First-principles data

Q: What does WC give for a neutral Pd interstitial in Hf2ZrPd4Si4 (space group C2/m) (33-atom cell)?
A: The calculated gap between filled and empty levels is 0.000 eV.

Q: What does SCAN0 give for the Au(Ni) defect in Ra2IrNiO6 (space group Fm-3m, No. 225) (1 in 4) (remark: doubtful: the moment doesn't fit the electron count, so bands are partly filled on this k-mesh)?
A: The calculated gap between filled and empty levels is 0.000 eV, the net spin moment of the cell is 18.25 μB and the largest spin moment on one atom is 1.811 μB.